Task: estimate the GGA-PBE result for an atomically thin sheet of ordered GaTe0.5Se0.5.
Answer: wavenumber of the lowest-lying optical phonon at the Brillouin zone centre (negative if imaginary) 48.16 cm^-1